Simulation summary

Compound; Symmetry; Method; Result
Tl₂Pd₃PtS₆; P3̄m1; r2SCAN; "density of states effective mass for electrons 0.82 m_0; effective conduction band density of states (300 K) 1.9e+19 per cm³; energy separation between the two lowest conduction bands 0.59 eV; effective mass of a hole (m*h) 0.77 m_0; effective hole mass for density of states calculations 2.3 m_0; Nv at 300 K 9e+19 per cm³"
RbYHgO₃; P2₁/m; r2SCAN; "electron effective mass me* at 6° from a 0.66 m_0; electron effective mass along b 0.95 m_0; effective electron mass at 6° to the ab-plane normal 2.5 m_0"
La₂Zn₆In; P3̄m1; r2SCAN; "La 5d partial density of states at the Fermi level per eV per La atom 1.32; La 4f partial density of states at the Fermi level per eV per La atom 0.11; Zn 3d partial density of states at the Fermi level per eV per Zn atom 0.009; In 5s partial density of states at the Fermi level per eV per In atom 0.038; In 5p partial density of states at the Fermi level per eV per In atom 0.32"
Sc₅P₄O; I4; r2SCAN; "average Sc Bader charge 1.72 e; average P Bader charge -1.78 e; average O Bader charge -1.46 e"
CaNi2O(PO4)2; Pnma; HSE06; calculated spin-resolved band gap (one channel) 3.63 eV
BaLaPt₂; R3̄m; r2SCAN; "reflectance at 450 nm 40 %; reflectance at 550 nm 34 %; reflectance at 633 nm 40 %; reflectance at 650 nm 43 %"
VOF₃; P1; HSE06; "calculated smallest direct band-gap energy Eg,dir 4.89 eV; calculated E_gap with SO coupling 4.88 eV"
Cs₃Y₂BiSe₆; C2/m; r2SCAN+rVV10; "density of states effective mass for electrons 1.2 m_0; effective conduction band density of states (300 K) 3.3e+19 per cm³; energy separation between the two lowest conduction bands 0.40 eV; effective mass of a hole (m*h) 1.4 m_0; effective hole mass for density of states calculations 5.2 m_0; Nv at 300 K 3e+20 per cm³"
C₁₈H₂₄Au₂Cl₂N₈P₂; P1̄; r2SCAN+rVV10; "C45 0.7 GPa; C46 0.2 GPa; C56 1.8 GPa"
PdTcF₆; R3̄; r2SCAN; "⟨V_Bader⟩(Pd) 14.8 Å^3; ⟨V_Bader⟩(Tc) 10.3 Å^3; ⟨V_Bader⟩(F) 13.7 Å^3"
Zr₂Ti₄N₃S₃; C2/c; r2SCAN; Fermi-level density of states 0.44 per eV per atom
Y3Zn2Si4; C2/m; r2SCAN; "C11 183 GPa; C12 54.3 GPa; C13 41.1 GPa; C22 207 GPa; C23 58.3 GPa; C33 201 GPa"